DFT results

- Pb3As2O8 (#5): DFT-PBEsol computed band gap 3.27 eV
- Nb2O5 (#59), +1.5% (010) biaxial strain: HSE06@PBE computed band gap 4.28 eV; vs experiment: unstrained Nb2O5 (amorphous): band gap = 3.4 eV
- NbWMoNi (F-43m): DFT-PBE computed band gap 0.00 eV
- ScInN2 (#166), +1% (0001) biaxial strain: DFT-PBE computed band gap 1.10 eV